Simulation summary

formula, space group, method, result
EuZn2Sn2 intermetallic, #129, r²SCAN, calculated band gap with SOC 0.00 eV
sodium bismuth copper oxide NaBiCu2O4, #129, r²SCAN+U, electric field gradient Vzz at Na -0.67 ×10²¹ V/m²; (Vxx − Vyy)/Vzz at the Na site 0.00; magnitude of e²qQ/h at the Na site 1.68 MHz; frequency of the uppermost Na NQR line 0.839 MHz; electric field gradient Vzz at Bi -47.4 ×10²¹ V/m²; (Vxx − Vyy)/Vzz at the Bi site 0.00